Si(100)-(2×1), with one H on each dimer atom, gain peak (mostly the scissor of BH2 bonded to B) in the infrared difference spectrum (after less before, reacting groups only, field normal to the surface, 20 cm-1 line width) of the step Si-H* + B2H6 → Si-B2H5* + H2, 1.2 nm² cell / r2SCAN+rVV10 (remark: not checked against measurements; the product may have lower forms) / infrared intensity gained (per cell, as that of one line of the same height) 5.2 km/mol
low-cristobalite SiO2(101) (single-silanol coverage: 4.9 nm⁻²), gain peak (mostly the umbrella of CH3 bonded to Al; the lower in wavenumber of 2 such) in the infrared difference spectrum (after less before, reacting groups only, field normal to the surface, 20 cm-1 line width) of the step O-SiMe3* + [AlMe2(OiPr)]2 → O-Al2Me3(OiPr)2* + SiMe4 (earlier: SiMe3(NMe2) binds at O-H and loses NMe2 as HNMe2), 1.6 nm² surface cell / r2SCAN+rVV10 (remark: not checked against measurements; the product may have lower forms) / infrared intensity gained (per cell, as that of one line of the same height) 17 km/mol